Calculated properties

r²SCAN+rVV10 gives Au/Au(111), single adatom at a B-type step a distance to the nearest Au atom (at the step's foot) of 2.67 Å, a Bader charge (at the step's foot) of -0.06 e and a magnitude of its Hirshfeld spin moment (at the step's foot) of 0.00 μB.